crystal	space group	functional	remark	shortest S–X distance (X in the first shell) [Å]
ordered Cd0.5Hg0.5S	C2	r2SCAN meta-GGA	doubtful: two programs disagree under PBEsol	2.410